ωB97M-V/SMD//B3LYP-D4 predicts that the aqueous cleavage of the Si-C bond of Si(OH)3-CH3 (a cluster model of a low-k organosilicate) by OH⁻ (4 further explicit waters, etchant at 1 mol/L, associative path) (remark: this method missed its lab check) has a relative Gibbs energy of the pre-reactive complex (25 °C, separated reactants as zero) of -9.8 kJ/mol, a first transition-state free energy referenced to the reactants at infinite separation (silicon–oxygen bond formation, 25 °C) of 49.2 kJ/mol, a ΔG(INT) vs. separated reactants (adduct, 25 °C) of 33.1 kJ/mol, a G_rel(TS2) at 25 °C (Si–C bond rupture and H transfer, separated reactants = 0) of 123.7 kJ/mol and a Gibbs energy ΔG of the post-reactive complex relative to the reactants at infinite separation (25 °C) of -101.5 kJ/mol.

ωB97M-V/SMD//B3LYP-D4 predicts that aqueous HCl attack on the In-O bond joining In(OH)2(H2O) and OZn(OH)(H2O)2 in a cluster model of an In/Ga/Zn/Sn oxide like IGZO or ITO (3 further explicit waters, etchant at 1 mol/L, its parts already together, a path on which the metal first binds the new group) (remark: this method missed its lab check; includes the metal's uptake of water; the metal may hold too few waters; forms with a further bridge, which can be much lower, were left out) has a relative Gibbs energy of the pre-reactive complex (25 °C, separated reactants as zero) of -78.3 kJ/mol, a first transition-state free energy referenced to the reactants at infinite separation (indium–chlorine bond formation, 25 °C) of -60.1 kJ/mol, a ΔG(INT) relative to isolated reactants (bond unbroken, new metal-bound group other than H₂O, T = 25 °C) of -85.4 kJ/mol, a ΔG‡(TS2) with respect to the separated reactants for In–O bond scission at 25 °C of -51.1 kJ/mol and a Gibbs energy ΔG of the post-reactive complex relative to the reactants at infinite separation (25 °C) of -68.9 kJ/mol.

LC-ωPBE-D3(BJ)/SMD//B3LYP-D4 predicts that Mo-N scission by HF at an oxidized Mo nitride surface (aqueous, cluster model MoO2(OH)-NHMoO2OH) (3 further explicit waters, etchant at 1 mol/L, a path on which the metal first binds the new group) (remark: this method missed its lab check; includes the metal's uptake of water; the metal may hold too few waters; forms with a further bridge, which can be much lower, were left out) has a relative Gibbs energy of the pre-reactive complex (25 °C, separated reactants as zero) of -6.4 kJ/mol, a free energy of TS1 (Mo–F formation with H transfer) relative to the isolated reactants at 25 °C of -0.5 kJ/mol, a ΔG(INT) relative to isolated reactants (bond unbroken, new metal-bound group other than H₂O, T = 25 °C) of -44.6 kJ/mol, a ΔG‡(TS2) with respect to the separated reactants for Mo–N bond scission at 25 °C of -20.7 kJ/mol and a Gibbs energy ΔG of the post-reactive complex relative to the reactants at infinite separation (25 °C) of -95.2 kJ/mol.

ωB97M-V/C-PCM//B3LYP-D4 predicts that water attack on cluster-modeled Y2O3 (Y(OH)2(H2O)-OY(OH)2(H2O)) with Y-O bond rupture in aqueous solution (3 further explicit waters, in pure water, hydrolysis) (remark: this method missed its lab check; includes the metal's uptake of water; the metal may hold too few waters; forms with a further bridge, which can be much lower, were left out) has a relative Gibbs energy of the pre-reactive complex (25 °C, separated reactants as zero) of -122.8 kJ/mol, a G(TS) − ΣG(isolated reactants) for Y–O bond cleavage at 25 °C of -72.7 kJ/mol and a Gibbs energy ΔG of the post-reactive complex relative to the reactants at infinite separation (25 °C) of -82.2 kJ/mol.

PBE0-D3(BJ)/SMD//B3LYP-D4 predicts that Ti-N scission by HCl at an oxidized Ti nitride surface (aqueous, cluster model Ti(OH)3-NHTi(OH)3) (3 further explicit waters, etchant at 1 mol/L, its parts already together, a path on which the metal first binds the new group) (remark: this method missed its lab check; includes the metal's uptake of water; the metal may hold too few waters; forms with a further bridge, which can be much lower, were left out) has a relative Gibbs energy of the pre-reactive complex (25 °C, separated reactants as zero) of -47.8 kJ/mol.

ωB97M-V/SMD//B3LYP-D4 predicts that the aqueous cleavage of the Si-N bond of Si(CH3)(NH2)2-NHSiH3 (a cluster model of SiCN) by H3PO4 with H3O⁺ (3 further explicit waters, etchant at 1 mol/L, its parts already together, associative path) (remark: this method missed its lab check) has a relative Gibbs energy of the pre-reactive complex (25 °C, separated reactants as zero) of -36.4 kJ/mol, a first transition-state free energy referenced to the reactants at infinite separation (silicon–oxygen bond formation, 25 °C) of -22.4 kJ/mol, a Gibbs free energy of the first intermediate (adduct) relative to the separated reactants at 25 °C of -91.3 kJ/mol, a TS2 free energy referenced to the free reactants (H-transfer step, T = 25 °C) of -48.8 kJ/mol, a Gibbs energy ΔG of the 2nd intermediate (addition complex) relative to the infinitely separated reactants at 25 °C of -66.0 kJ/mol and a free energy of the third transition state (Si-N bond breaking) with respect to the isolated reactants at 25 °C of -46.1 kJ/mol.

ωB97M-V/SMD//B3LYP-D4 predicts that Si–O bond cleavage in Si(OSiH3)F2-OSiH3 (a cluster model of SiO2) by H3PO4 in aqueous solution (no further explicit waters, etchant at 1 mol/L, associative path) (remark: this method missed its lab check) has a relative Gibbs energy of the pre-reactive complex (25 °C, separated reactants as zero) of 24.1 kJ/mol, a first transition-state free energy referenced to the reactants at infinite separation (silicon–oxygen bond formation, 25 °C) of 42.1 kJ/mol, a ΔG(INT) vs. separated reactants (adduct, 25 °C) of 34.8 kJ/mol, a ΔG‡ of the second TS (Si–O scission with H transfer, 25 °C) measured from the separated reactants of 62.8 kJ/mol and a Gibbs energy ΔG of the post-reactive complex relative to the reactants at infinite separation (25 °C) of 40.5 kJ/mol.

r²SCAN-D4/SMD//B3LYP-D4 gives Ge-N scission by H3PO4 at an oxidized Ge nitride surface (aqueous, cluster model GeF3-NHGe(OH)3) (3 further explicit waters, etchant at 1 mol/L, associative path) (remark: this method missed its lab check) a relative Gibbs energy of the pre-reactive complex (25 °C, separated reactants as zero) of 14.9 kJ/mol, a Gibbs free energy of the first intermediate (adduct) relative to the separated reactants at 25 °C of -43.8 kJ/mol, a TS2 free energy referenced to the free reactants (H-transfer step, T = 25 °C) of -25.4 kJ/mol, a Gibbs energy ΔG of the 2nd intermediate (addition complex) relative to the infinitely separated reactants at 25 °C of -35.4 kJ/mol, a Gibbs energy of the third reaction intermediate (adduct) minus the summed Gibbs energies of the individual reactants at 25 °C of -85.5 kJ/mol and a free energy of the H-transfer transition state TS4 relative to the isolated reactants at 25 °C of -88.5 kJ/mol.

ωB97M-V/C-PCM//B3LYP-D4 predicts that the Si(OH)3-Si(OH)3 silicon cluster model with its Si-Si bond oxidized by HO2⁻ in aqueous solution (3 further explicit waters, etchant at 1 mol/L, multistep oxidation) (remark: this method missed its lab check) has a relative Gibbs energy of the pre-reactive complex (25 °C, separated reactants as zero) of -21.5 kJ/mol, a free energy of TS1 (Si–O formation with H transfer) relative to the isolated reactants at 25 °C of -2.7 kJ/mol, a ΔG(INT) vs. separated reactants (bond intact, 25 °C) of -16.4 kJ/mol, a ΔG(TS2) vs. separated reactants (Si–O forming, Si–Si and O–O breaking, 2 H transfers, 25 °C) of 1.4 kJ/mol and a Gibbs energy ΔG of the post-reactive complex relative to the reactants at infinite separation (25 °C) of -633.2 kJ/mol.

ωB97M-V/C-PCM//B3LYP-D4 gives the aqueous NbO(OH)2-ONbO(OH)2 + H2O2 reaction (Nb–O cleaved, etchant O–O bond preserved, Nb2O5 cluster model) (3 further explicit waters, etchant at 1 mol/L, a path on which the metal first binds the new group) (remark: this method missed its lab check; includes the metal's uptake of water; the metal may hold too few waters; forms with a further bridge, which can be much lower, were left out) a relative Gibbs energy of the pre-reactive complex (25 °C, separated reactants as zero) of -30.2 kJ/mol, a Gibbs free energy of the second intermediate (bond intact, new non-water ligand on the metal) relative to the separated reactants at 25 °C of -53.2 kJ/mol and a ΔG‡ for H transfer via TS3 measured from the separated reactants at 25 °C of -48.2 kJ/mol.

ωB97M-V/C-PCM//B3LYP-D4 gives the aqueous oxidation of the Si-H bond of SiH(CH3)2-H (a cluster model of hydrogen-rich SiC or SiCO) by HO2⁻ (3 further explicit waters, etchant at 1 mol/L, one-step oxidation) (remark: this method missed its lab check) a relative Gibbs energy of the pre-reactive complex (25 °C, separated reactants as zero) of 25.9 kJ/mol, a relative Gibbs energy of the TS referenced to separated reactants (Si-O forms, H-O forms, Si-H breaks, O-O breaks, H transfers, 25 °C) of 84.0 kJ/mol and a Gibbs energy ΔG of the post-reactive complex relative to the reactants at infinite separation (25 °C) of -427.1 kJ/mol.

LC-ωPBE-D3(BJ)/SMD//B3LYP-D4 gives Si–H oxidation in SiH(SiH3)2–H (Si cluster model) by H2O2(aq) (no further explicit waters, etchant at 1 mol/L, one-step oxidation) (remark: this method missed its lab check) a relative Gibbs energy of the pre-reactive complex (25 °C, separated reactants as zero) of 24.5 kJ/mol, a Gibbs energy at 25 °C of the activated complex (forming Si···O and H···O, breaking Si···H and O···O) minus that of the isolated reactants of 188.4 kJ/mol and a Gibbs energy ΔG of the post-reactive complex relative to the reactants at infinite separation (25 °C) of -393.4 kJ/mol.

LC-ωPBE-D3(BJ)/SMD//B3LYP-D4 predicts that hydrolysis of the Si–N bond in the silicon nitride cluster model Si(OH)3-NHSiH3 by water in aqueous solution (2 further explicit waters, in pure water, associative path) (remark: this method missed its lab check) has a relative Gibbs energy of the pre-reactive complex (25 °C, separated reactants as zero) of 18.5 kJ/mol, a relative Gibbs free energy of TS1 (Si-O bond forming and 2 H transfers, 25 °C, separated reactants set to zero) of 88.6 kJ/mol, a ΔG(INT) vs. separated reactants (adduct, 25 °C) of 27.4 kJ/mol, a ΔG‡(TS2) with respect to the separated reactants for Si–N bond scission at 25 °C of 33.8 kJ/mol and a Gibbs energy ΔG of the post-reactive complex relative to the reactants at infinite separation (25 °C) of -14.4 kJ/mol.

ωB97M-V/C-PCM//B3LYP-D4 predicts that Sn–O bond cleavage in Sn(OH)F2-OSn(OH)3 (a cluster model of SnO2) by HF in aqueous solution (3 further explicit waters, etchant at 1 mol/L, a path on which the metal first binds the new group) (remark: this method missed its lab check; includes the metal's uptake of water; the metal may hold too few waters; forms with a further bridge, which can be much lower, were left out) has a relative Gibbs energy of the pre-reactive complex (25 °C, separated reactants as zero) of -124.2 kJ/mol, a first transition-state free energy referenced to the reactants at infinite separation (tin–fluorine bond formation, 25 °C) of -82.9 kJ/mol, a ΔG(INT) relative to isolated reactants (bond unbroken, new metal-bound group other than H₂O, T = 25 °C) of -176.2 kJ/mol, a ΔG‡(TS2) with respect to the separated reactants for Sn–O bond scission at 25 °C of -107.9 kJ/mol and a Gibbs energy ΔG of the post-reactive complex relative to the reactants at infinite separation (25 °C) of -136.5 kJ/mol.

PBE0-D3(BJ)/SMD//B3LYP-D4 predicts that the aqueous oxidation of the Si-C bond of SiF3-CH2SiH3 (a cluster model of SiC or SiCO) by HO2⁻ (3 further explicit waters, etchant at 1 mol/L, multistep oxidation) (remark: this method missed its lab check) has a relative Gibbs energy of the pre-reactive complex (25 °C, separated reactants as zero) of 30.3 kJ/mol, a Gibbs free energy of the first intermediate (adduct) relative to the separated reactants at 25 °C of -28.7 kJ/mol, a G_rel(TS2) at 25 °C (Si–O bond making, isolated reactants = 0) of 1.9 kJ/mol, a Gibbs energy ΔG of the 2nd intermediate (addition complex) relative to the infinitely separated reactants at 25 °C of 2.1 kJ/mol, a Gibbs energy of the third transition state relative to the separated reactants (C-O forms, Si-C breaks, O-O breaks and H transfer, 25 °C) of 78.2 kJ/mol and a Gibbs energy ΔG of the post-reactive complex relative to the reactants at infinite separation (25 °C) of -352.3 kJ/mol.

r²SCAN-D4/SMD//B3LYP-D4 predicts that the aqueous etch step in which H3PO4 plus H3O⁺ breaks the Si-O bond of Si(OH)F2-OH (3 further explicit waters, etchant at 1 mol/L, its parts already together, associative path) (remark: this method missed its lab check) has a relative Gibbs energy of the pre-reactive complex (25 °C, separated reactants as zero) of 24.1 kJ/mol, a first transition-state free energy referenced to the reactants at infinite separation (silicon–oxygen bond formation, 25 °C) of 44.2 kJ/mol, a Gibbs free energy of the first intermediate (adduct) relative to the separated reactants at 25 °C of 20.9 kJ/mol, a TS2 free energy referenced to the free reactants (H-transfer step, T = 25 °C) of 37.0 kJ/mol, a Gibbs energy ΔG of the 2nd intermediate (addition complex) relative to the infinitely separated reactants at 25 °C of 35.4 kJ/mol and a free energy of the third transition state (Si-O bond breaking) with respect to the isolated reactants at 25 °C of 44.1 kJ/mol.